Computed values

LAK + Boltzmann transport with a constant mean free path gives La3Rh4Ge4 (Immm) (r2SCAN structure, axes a < b < c) (remark: not checked against measurements) a three-axis-averaged transverse orbital Δρ/ρ(0) at Bℓ = 100 T nm (ℓ the mean free path) of 2.3 %, a three-axis-averaged transverse orbital Δρ/ρ(0) at Bℓ = 1000 T nm (ℓ the mean free path) of 60 %, an ordinary (orbital) longitudinal magnetoresistance averaged over three axes at a field–mean-free-path product of 100 T nm of 0.46 % and an ordinary (orbital) longitudinal magnetoresistance averaged over three axes at a field–mean-free-path product of 1000 T nm of 9.1 %.